Relaxed structures from a DFT study of P on In's site near the interface of pseudomorphic In0.5Ga0.5As on InP(001)

They can include metastable forms and reference structures, such as a clean host or a free molecule. Learned potentials proposed many of the starting structures, and made any amorphous part.

A periodic cell (As56Ga24In71P41), relaxed in r2SCAN:
192
Lattice="11.8138 0 0 0 11.8138 0 0 0 35.5036" pbc="T T T"
As 4.373 1.573 0.763
As 10.277 1.57 0.761
As 1.531 4.34 0.76
As 7.436 4.339 0.763
As 4.372 7.479 0.76
As 10.28 7.479 0.763
As 1.53 10.245 0.763
As 7.44 10.248 0.76
In 5.907 0.003 2.203
In 11.811 0.002 2.203
Ga 2.951 2.957 2.238
Ga 8.858 2.955 2.237
In -0.001 5.909 2.204
In 5.904 5.91 2.204
Ga 2.952 8.862 2.238
Ga 8.86 8.864 2.237
As 1.6 1.462 3.684
As 7.508 1.462 3.686
As 4.303 4.45 3.685
As 10.21 4.449 3.684
As 1.602 7.369 3.685
As 7.508 7.37 3.684
As 4.304 10.356 3.684
As 10.21 10.357 3.686
In 5.906 2.956 5.139
In 11.812 2.956 5.139
In -0.001 8.863 5.139
In 5.907 8.863 5.139
Ga 2.953 0.003 5.163
Ga 8.859 0.003 5.166
Ga 2.953 5.909 5.166
Ga 8.86 5.91 5.164
As 4.318 1.479 6.617
As 10.225 1.479 6.619
As 1.588 4.431 6.618
As 7.495 4.432 6.617
As 4.319 7.386 6.618
As 10.225 7.386 6.617
As 1.589 10.339 6.617
As 7.495 10.339 6.619
In 0.001 0.002 8.096
In 5.906 0.003 8.096
Ga 2.953 2.955 8.078
Ga 8.86 2.956 8.078
In 0 5.909 8.096
In 5.908 5.909 8.096
Ga 2.954 8.863 8.078
Ga 8.861 8.862 8.078
As 1.597 1.486 9.552
As 7.503 1.488 9.552
As 4.311 4.423 9.551
As 10.217 4.423 9.552
As 1.597 7.393 9.551
As 7.505 7.393 9.552
As 4.311 10.331 9.552
As 10.219 10.329 9.552
Ga 2.954 0.001 11.011
Ga 8.861 0.001 11.008
In 0 2.954 11.03
In 5.906 2.955 11.032
Ga 2.954 5.908 11.009
Ga 8.861 5.908 11.011
In 0.002 8.86 11.032
In 5.908 8.862 11.03
As 4.317 1.46 12.488
As 10.225 1.458 12.484
As 1.589 4.447 12.484
As 7.496 4.448 12.488
As 4.32 7.367 12.484
As 10.227 7.365 12.488
As 1.591 10.353 12.488
As 7.497 10.355 12.484
Ga 2.95 2.953 13.923
Ga 8.86 2.95 13.922
Ga 2.959 8.86 13.923
Ga 8.862 8.862 13.922
In 0 -0.001 13.987
In 5.908 0 13.987
In 0 5.902 13.989
In 5.909 5.911 13.989
As 1.598 1.51 15.422
As 7.51 1.509 15.422
As 4.306 4.396 15.415
As 10.212 4.388 15.42
As 1.604 7.416 15.415
As 7.512 7.423 15.421
As 4.311 10.302 15.422
As 10.213 10.303 15.422
Ga 2.955 5.905 16.842
Ga 8.861 5.904 16.846
Ga 2.953 11.812 16.848
In 11.801 2.938 16.934
In 5.904 2.953 16.924
In 0.003 8.857 16.924
In 5.921 8.872 16.933
Ga 8.861 11.812 16.855
As 4.369 1.371 18.342
As 1.539 4.525 18.328
As 7.45 4.528 18.34
As 4.37 7.285 18.328
As 10.273 7.28 18.339
As 1.538 10.439 18.343
As 10.26 1.363 18.367
As 7.462 10.447 18.366
In 2.945 2.949 19.888
In 8.824 2.935 19.922
In 0.001 5.898 19.939
In 5.906 5.911 19.939
In 2.962 8.861 19.886
In 8.897 8.874 19.92
In 5.929 0.035 19.974
In 11.789 11.775 19.976
P 1.463 1.484 21.391
P 4.42 4.419 21.379
P 10.332 4.4 21.391
P 1.489 7.389 21.378
P 7.39 7.408 21.39
P 4.444 10.325 21.39
P 7.36 1.52 21.483
P 10.359 10.286 21.483
P 8.863 0.001 22.845
In 2.955 5.905 22.84
In 11.757 2.895 22.873
In 5.87 2.987 22.888
In 8.86 5.904 22.852
In 0.037 8.82 22.887
In 5.965 8.915 22.87
In 2.953 11.811 22.851
P 10.188 1.328 24.275
P 4.413 1.478 24.342
P 1.451 4.405 24.323
P 7.376 4.446 24.343
P 4.456 7.407 24.323
P 10.343 7.363 24.342
P 1.49 10.332 24.342
P 7.534 10.487 24.268
In 5.936 0.039 25.793
In 8.819 2.926 25.798
In 2.934 2.953 25.817
In 0 5.887 25.819
In 5.905 5.924 25.819
In 2.97 8.859 25.817
In 8.901 8.887 25.794
In 11.785 11.774 25.796
P 1.443 1.466 27.266
P 7.378 1.478 27.317
P 4.424 4.436 27.282
P 10.326 4.4 27.267
P 1.48 7.378 27.282
P 7.392 7.415 27.265
P 4.463 10.348 27.263
P 10.339 10.335 27.317
In 2.953 0 28.738
In 8.858 5.909 28.741
In 8.858 0 28.791
In 11.804 2.945 28.764
In 5.892 2.966 28.776
In 2.951 5.907 28.772
In 0.011 8.847 28.776
In 5.912 8.868 28.763
P 4.41 1.483 30.236
P 1.475 4.418 30.238
P 7.389 4.435 30.235
P 4.427 7.397 30.238
P 10.327 7.382 30.237
P 1.492 10.332 30.235
P 10.33 1.487 30.254
P 7.385 10.328 30.254
In 5.897 0.005 31.703
In 2.946 2.954 31.743
In 8.854 2.962 31.743
In 5.906 5.913 31.702
In 11.81 5.904 31.702
In 2.956 8.863 31.742
In 8.861 8.855 31.744
In 0.005 11.811 31.702
P 1.468 1.454 33.203
P 7.371 1.459 33.198
P 4.433 4.456 33.196
P 10.339 4.456 33.204
P 1.469 7.362 33.196
P 7.376 7.362 33.203
P 4.433 10.364 33.204
P 10.345 10.359 33.198
In 2.951 0.003 34.714
In 8.858 0.003 34.703
In 5.902 2.958 34.657
In 11.81 2.954 34.659
In 2.951 5.91 34.707
In 8.858 5.909 34.714
In 0 8.86 34.657
In 5.906 8.864 34.658

A periodic cell (As56Ga24In71P41, charge +1, net moment 1 μB), relaxed in r2SCAN:
192
Lattice="11.8138 0 0 0 11.8138 0 0 0 35.5036" pbc="T T T"
As 4.379 1.568 0.761
As 10.282 1.562 0.757
As 1.537 4.334 0.757
As 7.441 4.332 0.761
As 4.377 7.472 0.757
As 10.287 7.473 0.761
As 1.535 10.239 0.761
As 7.447 10.242 0.757
Ga 8.862 2.949 2.236
Ga 2.956 2.952 2.237
In 0.004 5.902 2.203
In 5.909 5.904 2.204
Ga 2.957 8.857 2.237
Ga 8.864 8.859 2.237
In 0.002 11.81 2.203
In 5.912 11.811 2.202
As 1.602 1.46 3.683
As 7.509 1.459 3.685
As 4.304 4.448 3.685
As 10.211 4.446 3.683
As 1.603 7.366 3.684
As 7.509 7.367 3.683
As 4.305 10.354 3.683
As 10.211 10.354 3.685
In -0.001 2.953 5.138
In 5.906 2.954 5.137
In -0.001 8.86 5.138
In 5.907 8.861 5.138
Ga 2.952 0.001 5.163
Ga 8.86 0.001 5.165
Ga 2.953 5.908 5.165
Ga 8.859 5.908 5.163
As 4.314 1.482 6.618
As 10.221 1.481 6.619
As 1.585 4.433 6.618
As 7.491 4.434 6.617
As 4.315 7.388 6.619
As 10.221 7.389 6.619
As 1.584 10.34 6.618
As 7.492 10.34 6.619
In 5.902 0.005 8.093
In 11.808 0.004 8.095
Ga 2.949 2.959 8.077
Ga 8.855 2.959 8.076
In 5.902 5.911 8.094
In 11.81 5.912 8.093
Ga 2.949 8.866 8.076
Ga 8.855 8.867 8.078
As 1.588 1.492 9.553
As 7.495 1.493 9.554
As 4.302 4.431 9.556
As 10.21 4.431 9.552
As 1.589 7.398 9.553
As 7.495 7.399 9.553
As 4.303 10.338 9.552
As 10.207 10.34 9.558
Ga 2.945 0.008 11.007
Ga 8.848 0.013 11.014
In 5.899 2.962 11.029
In 11.805 2.962 11.025
Ga 2.945 5.917 11.012
Ga 8.852 5.916 11.007
In 5.898 8.869 11.026
In 11.806 8.868 11.026
As 4.305 1.472 12.489
As 10.213 1.48 12.493
As 1.575 4.457 12.49
As 7.485 4.459 12.488
As 4.307 7.383 12.492
As 10.214 7.378 12.487
As 1.579 10.364 12.487
As 7.478 10.365 12.492
Ga 2.94 2.964 13.92
Ga 8.849 2.975 13.928
Ga 2.941 8.875 13.925
Ga 8.848 8.873 13.916
In 5.884 0.01 13.991
In 11.804 0.013 13.978
In 5.898 5.921 13.982
In 11.799 5.918 13.985
As 1.585 1.522 15.425
As 7.498 1.52 15.418
As 4.291 4.412 15.415
As 10.193 4.427 15.44
As 1.585 7.431 15.423
As 7.496 7.436 15.424
As 4.274 10.323 15.441
As 10.203 10.314 15.415
Ga 8.852 0.008 16.834
Ga 2.94 5.921 16.838
Ga 2.915 0.016 16.873
In 5.893 2.967 16.907
In 11.797 2.968 16.918
Ga 8.845 5.947 16.87
In 5.893 8.877 16.919
In 11.798 8.875 16.921
As 4.354 1.396 18.341
As 10.246 1.389 18.341
As 7.429 4.545 18.338
As 1.523 4.551 18.335
As 4.346 7.301 18.336
As 7.436 10.465 18.341
As 10.253 7.341 18.389
As 1.484 10.454 18.388
In 5.907 0.035 19.947
In 2.941 2.977 19.879
In 8.827 2.957 19.891
In 5.884 5.919 19.931
In 11.802 5.921 19.945
In 2.94 8.873 19.894
In 8.815 8.92 19.942
In 11.752 0.043 19.992
P 1.484 1.494 21.395
P 7.392 1.492 21.436
P 4.42 4.422 21.388
P 10.33 4.4 21.383
P 1.446 7.433 21.399
P 7.383 7.393 21.397
P 4.446 10.327 21.384
P 10.245 10.414 21.609
In 11.771 2.903 22.847
In 2.939 5.92 22.843
In 5.956 8.901 22.849
In 5.894 2.967 22.871
In 8.866 5.893 22.852
In 2.967 11.809 22.851
P 8.916 11.754 22.901
In 0.01 8.852 22.952
P 10.219 1.253 24.232
P 7.604 10.452 24.235
P 4.437 1.47 24.329
P 1.458 4.39 24.32
P 7.388 4.427 24.33
P 4.471 7.398 24.321
P 10.348 7.338 24.352
P 1.521 10.329 24.353
In 5.97 0.041 25.775
In 2.957 2.942 25.813
In 8.818 2.891 25.775
In 0.021 5.868 25.828
In 5.917 5.903 25.815
In 2.992 8.839 25.828
In 8.933 8.85 25.827
In 0.007 11.741 25.824
P 10.339 4.359 27.237
P 4.503 10.336 27.237
P 1.463 1.46 27.259
P 7.399 1.459 27.314
P 4.437 4.423 27.277
P 1.495 7.363 27.282
P 7.398 7.394 27.261
P 10.357 10.318 27.328
In 8.874 5.876 28.729
In 2.982 11.799 28.727
In 0.005 2.93 28.769
In 5.905 2.954 28.776
In 2.967 5.893 28.778
In 0.032 8.828 28.79
In 5.929 8.855 28.77
In 8.875 11.798 28.804
P 4.426 1.47 30.227
P 1.487 4.405 30.233
P 7.403 4.419 30.228
P 4.44 7.386 30.233
P 10.338 7.356 30.223
P 1.518 10.322 30.223
P 10.347 1.475 30.253
P 7.399 10.314 30.253
In 2.959 2.939 31.742
In 8.868 2.95 31.748
In 0.008 5.889 31.705
In 5.92 5.9 31.701
In 8.876 8.834 31.743
In 2.971 8.852 31.746
In 0.026 11.797 31.701
In 5.91 11.806 31.706
P 1.481 1.443 33.2
P 7.382 1.449 33.194
P 4.444 4.445 33.188
P 10.35 4.445 33.202
P 7.387 7.349 33.2
P 1.479 7.352 33.189
P 10.358 10.344 33.187
P 4.444 10.354 33.202
In 0.006 2.943 34.66
In 5.911 2.948 34.657
In 2.961 5.899 34.705
In 8.868 5.899 34.717
In 0.01 8.849 34.657
In 5.916 8.853 34.66
In 2.961 11.806 34.717
In 8.871 11.803 34.7

A periodic cell (As56Ga24In71P41, charge +1, net moment 1 μB), relaxed in r2SCAN:
192
Lattice="11.8138 0 0 0 11.8138 0 0 0 35.5036" pbc="T T T"
As 4.367 1.572 0.759
As 10.268 1.568 0.755
As 1.525 4.339 0.755
As 7.429 4.337 0.759
As 4.364 7.476 0.755
As 10.275 7.478 0.759
As 1.523 10.243 0.759
As 7.433 10.248 0.755
In 5.9 0.001 2.201
In 11.804 0 2.2
Ga 2.945 2.954 2.235
Ga 8.851 2.951 2.235
In 5.898 5.908 2.201
In 11.807 5.906 2.202
Ga 2.946 8.858 2.235
Ga 8.854 8.862 2.234
As 1.596 1.456 3.681
As 7.504 1.456 3.683
As 4.299 4.444 3.682
As 10.206 4.443 3.681
As 1.598 7.363 3.682
As 7.504 7.364 3.681
As 4.3 10.351 3.681
As 10.206 10.351 3.683
In 5.902 2.95 5.136
In 11.809 2.949 5.136
In 5.903 8.857 5.135
In 11.81 8.856 5.135
Ga 2.949 5.902 5.163
Ga 8.856 5.902 5.161
Ga 2.949 11.809 5.161
Ga 8.856 11.809 5.163
As 4.318 1.47 6.616
As 10.224 1.47 6.617
As 1.587 4.422 6.616
As 7.494 4.421 6.617
As 4.317 7.377 6.616
As 10.224 7.377 6.616
As 1.587 10.328 6.616
As 7.494 10.329 6.617
Ga 2.953 2.945 8.074
Ga 8.86 2.944 8.076
In 0 5.899 8.092
In 5.906 5.899 8.091
Ga 2.953 8.851 8.075
Ga 8.86 8.851 8.074
In -0.001 11.805 8.091
In 5.907 11.806 8.093
As 1.599 1.472 9.55
As 7.508 1.47 9.556
As 4.312 4.412 9.552
As 10.22 4.411 9.552
As 1.599 7.379 9.554
As 7.506 7.379 9.55
As 4.313 10.319 9.551
As 10.22 10.317 9.552
In 0.004 2.941 11.024
In 5.909 2.942 11.024
Ga 2.957 5.893 11.01
Ga 8.863 5.894 11.005
In 0.003 8.848 11.027
In 5.91 8.848 11.023
Ga 2.956 11.802 11.005
Ga 8.867 11.797 11.012
As 4.322 1.446 12.486
As 10.237 1.445 12.491
As 1.595 4.427 12.49
As 7.502 4.432 12.485
As 4.326 7.354 12.488
As 10.23 7.351 12.487
As 1.596 10.339 12.487
As 7.502 10.331 12.491
Ga 2.961 2.935 13.923
Ga 8.867 2.938 13.914
Ga 2.962 8.847 13.918
Ga 8.867 8.835 13.925
In 0.004 5.888 13.98
In 5.916 5.892 13.983
In 0.017 11.8 13.988
In 5.911 11.797 13.976
As 1.627 1.487 15.439
As 7.513 1.496 15.413
As 4.316 4.379 15.421
As 10.219 4.374 15.422
As 1.611 7.398 15.413
As 7.523 7.383 15.438
As 4.316 10.288 15.424
As 10.218 10.29 15.416
Ga 2.962 5.889 16.836
Ga 8.863 11.802 16.832
In 0.008 2.932 16.918
In 5.917 2.935 16.919
Ga 8.87 5.863 16.868
In 0.009 8.843 16.905
In 5.918 8.842 16.917
Ga 2.987 11.795 16.871
As 10.279 1.344 18.34
As 1.556 4.508 18.334
As 4.378 7.259 18.333
As 10.287 7.265 18.336
As 1.548 10.414 18.339
As 7.47 10.421 18.339
As 4.417 1.357 18.386
As 7.463 4.468 18.387
In 2.961 2.937 19.892
In 8.901 2.89 19.941
In 0.017 5.891 19.929
In 5.914 5.889 19.942
In 2.961 8.834 19.877
In 8.889 8.852 19.888
In 11.809 11.774 19.945
In 5.963 11.767 19.99
P 1.456 1.483 21.382
P 4.455 4.378 21.397
P 10.333 4.417 21.396
P 1.481 7.388 21.386
P 7.385 7.41 21.381
P 4.418 10.316 21.393
P 10.323 10.318 21.434
P 7.47 1.396 21.608
In 2.935 0.002 22.849
In 11.759 2.909 22.848
In 2.962 5.891 22.842
In 8.849 5.917 22.85
In 5.944 8.907 22.844
P 8.8 0.057 22.899
In 5.891 2.959 22.949
In 0.008 8.843 22.869
P 10.112 1.358 24.234
P 7.497 10.557 24.229
P 1.431 4.412 24.319
P 4.443 7.42 24.318
P 10.328 7.383 24.328
P 1.465 10.34 24.327
P 4.381 1.481 24.351
P 7.368 4.472 24.35
In 5.896 0.07 25.822
In 2.91 2.972 25.826
In 8.783 2.961 25.825
In 5.881 5.943 25.826
In 11.799 5.907 25.813
In 2.945 8.868 25.811
In 8.899 8.92 25.773
In 11.746 11.77 25.773
P 1.399 1.475 27.235
P 7.377 7.452 27.235
P 7.359 1.492 27.325
P 4.407 4.447 27.28
P 10.318 4.417 27.26
P 1.465 7.387 27.275
P 4.439 10.351 27.257
P 10.317 10.351 27.312
In 2.92 0.011 28.725
In 8.841 5.935 28.727
In 8.84 0.012 28.802
In 5.87 2.982 28.788
In 11.786 2.956 28.768
In 2.935 5.918 28.776
In 5.897 8.88 28.767
In 11.81 8.857 28.774
P 4.384 1.488 30.221
P 1.461 4.424 30.231
P 7.378 4.455 30.221
P 4.415 7.405 30.23
P 10.312 7.392 30.226
P 1.476 10.341 30.225
P 10.317 1.497 30.251
P 7.369 10.336 30.251
In 5.876 0.013 31.699
In 11.806 0.004 31.704
In 2.931 2.959 31.744
In 8.84 2.977 31.741
In 5.894 5.922 31.703
In 11.795 5.91 31.699
In 2.943 8.872 31.74
In 8.848 8.861 31.746
P 1.458 1.457 33.2
P 7.357 1.466 33.184
P 4.423 4.458 33.187
P 10.329 4.461 33.198
P 1.458 7.366 33.186
P 7.366 7.365 33.2
P 4.421 10.367 33.198
P 10.334 10.362 33.192
In 2.94 0.004 34.715
In 8.845 0.007 34.697
In 5.892 2.961 34.655
In 11.799 2.957 34.658
In 2.941 5.912 34.703
In 8.848 5.912 34.715
In 5.895 8.867 34.658
In 11.804 8.862 34.655

A periodic cell (As56Ga24In71P41, charge +2), relaxed in r2SCAN:
192
Lattice="11.8138 0 0 0 11.8138 0 0 0 35.5036" pbc="T T T"
As 4.375 1.572 0.76
As 10.277 1.567 0.754
As 1.533 4.339 0.757
As 7.436 4.337 0.761
As 4.372 7.476 0.755
As 10.283 7.478 0.759
As 1.53 10.243 0.761
As 7.442 10.248 0.756
In 5.908 0.002 2.204
In 11.81 0.001 2.204
Ga 2.953 2.955 2.237
Ga 8.859 2.951 2.236
In 0 5.908 2.205
In 5.904 5.909 2.205
Ga 2.953 8.859 2.237
Ga 8.861 8.863 2.236
As 1.602 1.46 3.683
As 7.51 1.46 3.685
As 4.304 4.447 3.684
As 10.211 4.446 3.682
As 1.603 7.366 3.684
As 7.51 7.368 3.683
As 4.305 10.354 3.682
As 10.211 10.354 3.684
In 0 2.954 5.136
In 5.907 2.954 5.137
In 0 8.861 5.136
In 5.907 8.861 5.137
Ga 2.953 0 5.163
Ga 8.86 0 5.163
Ga 2.953 5.907 5.163
Ga 8.86 5.907 5.163
As 4.319 1.478 6.619
As 10.225 1.477 6.618
As 1.589 4.429 6.619
As 7.496 4.428 6.62
As 4.318 7.384 6.618
As 10.225 7.385 6.619
As 1.588 10.336 6.62
As 7.496 10.336 6.619
In 5.909 0 8.092
In 11.812 0 8.092
Ga 2.954 2.954 8.074
Ga 8.861 2.952 8.075
In 0.001 5.908 8.091
In 5.905 5.906 8.091
Ga 2.953 8.859 8.075
Ga 8.859 8.861 8.075
As 1.596 1.484 9.553
As 7.506 1.481 9.559
As 4.309 4.424 9.558
As 10.219 4.423 9.553
As 1.597 7.39 9.558
As 7.502 7.391 9.553
As 4.311 10.33 9.553
As 10.214 10.333 9.559
Ga 2.953 0 11.001
Ga 8.86 0 11.018
In 0.002 2.956 11.021
In 5.908 2.953 11.022
Ga 2.953 5.907 11.013
Ga 8.86 5.907 11
In 5.904 8.859 11.021
In 11.812 8.862 11.022
As 4.316 1.461 12.487
As 10.232 1.47 12.499
As 1.588 4.442 12.498
As 7.497 4.447 12.486
As 4.318 7.372 12.498
As 10.223 7.367 12.486
As 7.488 10.345 12.499
As 1.59 10.354 12.487
Ga 2.959 2.95 13.921
Ga 8.864 2.966 13.918
Ga 8.857 8.849 13.918
Ga 2.948 8.865 13.921
In 0.014 0.007 13.98
In 5.91 5.905 13.977
In 11.81 5.911 13.977
In 5.892 11.809 13.98
As 1.622 1.506 15.445
As 7.505 1.513 15.406
As 4.307 4.398 15.425
As 10.206 4.419 15.441
As 1.597 7.419 15.425
As 7.512 7.399 15.441
As 4.283 10.312 15.445
As 10.214 10.305 15.406
Ga 8.86 0.002 16.803
Ga 2.953 5.909 16.835
Ga 2.952 0.002 16.899
In 0.014 2.973 16.901
In 5.913 2.951 16.906
Ga 8.859 5.909 16.894
In 5.89 8.846 16.901
In 11.806 8.867 16.905
As 10.271 1.374 18.305
As 1.546 4.542 18.347
As 4.357 7.277 18.347
As 7.447 10.444 18.305
As 4.411 1.383 18.39
As 7.449 4.484 18.39
As 10.268 7.335 18.389
As 1.493 10.436 18.39
In 8.923 2.916 19.909
In 2.966 2.97 19.885
In 0.008 5.926 19.937
In 5.895 5.893 19.937
In 2.936 8.849 19.886
In 8.796 8.902 19.91
In 11.773 0.059 19.963
In 5.943 11.756 19.963
P 1.479 1.506 21.391
P 4.47 4.375 21.412
P 10.34 4.423 21.392
P 1.43 7.447 21.413
P 7.372 7.4 21.392
P 4.419 10.317 21.392
P 7.552 1.322 21.571
P 10.161 10.5 21.573
In 2.949 0.004 22.844
In 11.785 2.932 22.836
In 2.95 5.91 22.843
In 8.856 5.912 22.845
In 5.928 8.89 22.837
P 8.855 0.005 22.872
In 5.933 2.925 22.946
In 11.781 8.896 22.946
P 10.156 1.302 24.18
P 7.556 10.52 24.18
P 4.406 1.47 24.34
P 1.448 4.412 24.322
P 7.388 4.456 24.339
P 4.451 7.41 24.322
P 10.325 7.367 24.339
P 1.493 10.352 24.341
In 5.933 0.065 25.804
In 8.794 2.929 25.803
In 2.937 2.967 25.823
In 0.006 5.898 25.823
In 5.893 5.923 25.823
In 2.963 8.854 25.823
In 8.919 8.893 25.804
In 11.78 11.756 25.804
P 1.424 1.477 27.235
P 10.332 4.387 27.234
P 7.382 7.433 27.235
P 4.475 10.343 27.235
P 7.382 1.477 27.317
P 4.422 4.439 27.279
P 1.477 7.382 27.279
P 10.332 10.344 27.318
In 2.95 0.003 28.721
In 8.857 5.91 28.722
In 8.857 0.003 28.817
In 11.803 2.95 28.774
In 5.888 2.972 28.788
In 2.95 5.91 28.784
In 0.012 8.848 28.789
In 5.911 8.87 28.775
P 4.402 1.481 30.216
P 1.474 4.419 30.23
P 7.393 4.443 30.217
P 4.427 7.399 30.23
P 10.322 7.375 30.217
P 1.499 10.338 30.217
P 10.333 1.492 30.251
P 7.382 10.327 30.251
In 5.89 0.006 31.707
In 2.945 2.951 31.747
In 8.854 2.97 31.748
In 5.909 5.915 31.706
In 11.807 5.904 31.706
In 8.861 8.848 31.749
In 2.957 8.867 31.747
In 0.012 11.812 31.707
P 1.47 1.454 33.2
P 7.369 1.462 33.184
P 4.434 4.455 33.184
P 10.339 4.458 33.199
P 1.468 7.364 33.184
P 7.377 7.36 33.2
P 4.432 10.364 33.199
P 10.347 10.356 33.184
In 2.95 0.002 34.721
In 8.857 0.002 34.699
In 5.902 2.959 34.659
In 11.81 2.955 34.662
In 2.95 5.908 34.705
In 8.857 5.908 34.721
In 0.001 8.861 34.659
In 5.906 8.864 34.662

A periodic cell (As56Ga24In71P41, charge -1, net moment 1 μB), relaxed in r2SCAN:
192
Lattice="11.8138 0 0 0 11.8138 0 0 0 35.5036" pbc="T T T"
As 4.363 1.567 0.763
As 10.267 1.566 0.761
As 1.522 4.333 0.762
As 7.428 4.333 0.762
As 4.363 7.474 0.761
As 10.27 7.473 0.764
As 1.522 10.239 0.763
As 7.428 10.24 0.763
Ga 2.945 2.951 2.237
Ga 8.852 2.951 2.236
In 5.899 5.906 2.2
In 11.806 5.905 2.201
Ga 2.946 8.858 2.236
Ga 8.852 8.858 2.237
In 5.899 11.812 2.201
In 11.804 11.812 2.199
As 1.596 1.455 3.685
As 7.504 1.455 3.686
As 4.3 4.444 3.685
As 10.207 4.443 3.685
As 1.598 7.362 3.686
As 7.504 7.362 3.686
As 4.3 10.35 3.685
As 10.206 10.351 3.685
In 5.904 2.952 5.138
In 11.811 2.951 5.139
In 5.905 8.859 5.139
In 11.812 8.858 5.138
Ga 2.951 5.904 5.166
Ga 8.858 5.903 5.164
Ga 2.951 11.81 5.164
Ga 8.858 11.811 5.166
As 4.319 1.472 6.617
As 10.226 1.472 6.619
As 1.589 4.425 6.619
As 7.496 4.426 6.618
As 4.32 7.379 6.619
As 10.227 7.378 6.616
As 1.59 10.332 6.617
As 7.496 10.332 6.62
Ga 2.957 2.949 8.079
Ga 8.864 2.951 8.08
In 0.004 5.904 8.099
In 5.912 5.904 8.098
Ga 2.958 8.857 8.08
Ga 8.866 8.855 8.078
In 0.005 11.811 8.098
In 5.911 11.812 8.1
As 4.318 4.415 9.55
As 10.229 10.319 9.549
As 1.604 1.48 9.553
As 7.511 1.482 9.553
As 10.224 4.417 9.553
As 1.603 7.388 9.553
As 7.511 7.387 9.553
As 4.318 10.324 9.553
In 0.009 2.949 11.035
In 5.915 2.952 11.037
Ga 2.964 5.902 11.011
Ga 8.87 5.903 11.017
In 0.012 8.857 11.04
In 5.918 8.857 11.035
Ga 2.963 11.81 11.016
Ga 8.875 11.807 11.006
As 10.243 1.444 12.483
As 4.33 1.454 12.489
As 1.602 4.442 12.483
As 7.507 4.443 12.489
As 4.332 7.358 12.483
As 10.238 7.36 12.49
As 1.604 10.349 12.492
As 7.513 10.353 12.479
Ga 8.875 2.937 13.919
Ga 2.965 2.95 13.929
Ga 2.975 8.854 13.929
Ga 8.878 8.864 13.927
In 0.016 5.898 13.995
In 5.923 5.908 13.998
In 0.022 11.811 14.005
In 5.928 11.81 13.991
As 1.632 1.504 15.433
As 7.524 1.506 15.424
As 4.322 4.389 15.419
As 10.233 4.367 15.405
As 1.62 7.413 15.416
As 7.525 7.428 15.416
As 4.34 10.291 15.417
As 10.227 10.304 15.428
Ga 8.884 5.894 16.817
Ga 8.874 0 16.871
In 0.009 2.93 16.941
In 5.921 2.949 16.939
Ga 2.971 5.902 16.852
In 0.028 8.863 16.934
Ga 3.006 11.807 16.861
In 5.941 8.871 16.954
As 1.563 4.516 18.332
As 7.463 4.55 18.321
As 4.384 7.281 18.337
As 10.291 7.255 18.299
As 1.58 10.446 18.329
As 4.425 1.353 18.379
As 10.285 1.358 18.37
As 7.489 10.437 18.383
In 2.96 2.926 19.899
In 8.877 2.987 19.896
In 0.03 5.92 19.931
In 8.925 8.821 19.913
In 2.989 8.876 19.902
In 5.997 0.019 20.045
In 5.92 5.907 19.958
In 11.805 11.738 19.977
P 1.453 1.486 21.389
P 4.436 4.397 21.386
P 10.357 4.444 21.385
P 1.521 7.387 21.381
P 7.372 7.418 21.402
P 10.387 10.229 21.401
P 4.465 10.323 21.422
P 7.443 1.604 21.504
P 9.057 0.359 22.584
In 2.977 5.901 22.843
In 2.946 0.004 22.855
In 5.862 2.981 22.941
In 11.801 2.964 22.876
In 8.855 5.921 22.855
In 0.012 8.802 22.863
In 5.976 8.921 22.956
P 10.191 1.498 24.239
P 1.478 4.441 24.343
P 4.422 7.403 24.34
P 1.451 10.34 24.326
P 7.512 10.478 24.251
P 4.41 1.455 24.373
P 7.36 4.475 24.362
P 10.319 7.377 24.361
In 11.7 11.798 25.731
In 2.924 2.94 25.824
In 8.8 2.962 25.828
In 5.875 5.938 25.836
In 11.792 5.901 25.818
In 2.933 8.873 25.813
In 8.79 8.899 25.766
In 5.942 11.752 25.774
P 1.393 1.454 27.242
P 7.341 1.467 27.298
P 4.403 4.429 27.296
P 10.312 4.425 27.297
P 1.456 7.385 27.291
P 7.369 7.397 27.302
P 4.413 10.346 27.29
P 10.297 10.33 27.282
In 2.903 0.003 28.73
In 8.838 0.004 28.76
In 5.877 2.95 28.767
In 11.786 2.943 28.756
In 2.929 5.909 28.768
In 8.837 5.911 28.766
In 5.881 8.866 28.762
In 11.787 8.867 28.752
P 4.38 1.479 30.233
P 1.456 4.415 30.241
P 7.367 4.419 30.248
P 4.405 7.392 30.249
P 10.312 7.396 30.246
P 1.458 10.33 30.241
P 7.367 10.333 30.247
P 10.309 1.482 30.251
In 5.876 0.003 31.688
In 2.93 2.953 31.738
In 8.838 2.951 31.741
In 5.888 5.906 31.699
In 11.793 5.906 31.694
In 2.931 8.862 31.735
In 8.84 8.864 31.738
In 11.794 11.811 31.7
P 7.352 1.449 33.2
P 1.452 1.451 33.205
P 4.418 4.45 33.202
P 10.326 4.452 33.202
P 1.453 7.357 33.201
P 7.361 7.359 33.203
P 4.417 10.36 33.201
P 10.325 10.358 33.206
In 2.938 0 34.707
In 8.841 0 34.704
In 5.891 2.953 34.654
In 11.798 2.953 34.654
In 2.938 5.906 34.705
In 8.846 5.907 34.706
In 5.891 8.861 34.652
In 11.799 8.858 34.654
